Crystal & Space group & System & Method & Remark & Result \\
\hline
orthorhombic TiNiAl₂ & Cmcm & (0 0 1) surface plane, thickness t = 9.4 Å & DFT (r2SCAN) & - & D(E) averaged from about 0.2 eV below to about 0.2 eV above E_F 0.789 states/eV per atom \\
orthorhombic NiAu₅Cu₆ & Cmmm & (0 1 0) surface plane, thickness t = 17.5 Å & DFT (r2SCAN) & - & D(E) averaged from about 0.2 eV below to about 0.2 eV above E_F 0.278 states/eV per atom \\
HfAgZn & - & (100) thin film, approximately 8 Å thick, indexed in the unit cell of the ordered structure & vdW-DF & - & D(E) averaged from about 0.2 eV below to about 0.2 eV above E_F 0.834 states/eV per atom \\
BaPdAs & P-6m2 & (11-20) surface, 4.3 Å film & rev-vdW-DF2 & doubtful & D(E) averaged from about 0.2 eV below to about 0.2 eV above E_F 1.186 states/eV per atom \\
tetragonal Sc₃Au₂Cu & P4/mmm & (1 1 0) surface plane, thickness t = 11.7 Å & DFT (PBEsol) & - & D(E) averaged from about 0.2 eV below to about 0.2 eV above E_F 0.805 states/eV per atom \\
tetragonal W₅RuIr₄ & P4/mmm & - & DFT (r2SCAN) & - & D(E) averaged from about 0.2 eV below to about 0.2 eV above E_F 0.534 states/eV per atom \\
monoclinic Co₂Cu₅ & C2/m & - & hybrid DFT (HSE06) & - & D(E) averaged from about 0.2 eV below to about 0.2 eV above E_F 0.281 states/eV per atom; spin polarization P close to the Fermi level -21.26 %; highest spin magnetic moment among all atomic sites 2.056 μ_B \\
trigonal Nb₃Br₈ & P3̄m1 & two-dimensional structure, 2 ML & HSE06+D3(BJ) & - & D(E) averaged from about 0.2 eV below to about 0.2 eV above E_F 0.483 states/eV per atom \\
D022 NbAl₃ & - & - & hybrid DFT (HSE06) & - & D(E) averaged from about 0.2 eV below to about 0.2 eV above E_F 0.086 states/eV per atom \\
HfAu4Ga & Cmmm & (100) surface, 4.9 Å film & DFT (PBEsol) & - & D(E) averaged from about 0.2 eV below to about 0.2 eV above E_F 0.650 states/eV per atom \\
ScZnIn₂ & - & (001) thin film, thickness ≈ 7 Å, indexed as {0001} in the underlying hexagonal cell, Hg substituted for the outermost In & optB88-vdW & - & D(E) averaged from about 0.2 eV below to about 0.2 eV above E_F 0.584 states/eV per atom \\
orthorhombic TiV₅ & Cmmm & - & r2SCAN+D3(BJ)-ATM & - & D(E) averaged from about 0.2 eV below to about 0.2 eV above E_F 1.598 states/eV per atom \\